Computed values

formula  case  method  remark  Ru 3d5/2 core-level binding energy relative to EF (calibrated against one experimental peak) [eV]  Ru 3d5/2 binding energy shift relative to the substrate peak [eV]
uncovered (0001) face of ruthenium  surface Ru atom (bonded to H and 9 Ru, and to C of the adsorbate; level with the adsorbate-free surface's top heavy atom; one of 2 alike) beside reacted HfCp2Cl2 (split into C10H10ClHf (on Ru) and Cl (on Ru)), surface coverage 0.99 nm⁻²  RPBE ΔSCF on r²SCAN+rVV10 geometries  its lab check passed, but had no case like this; other products may be lower  279.76  -0.24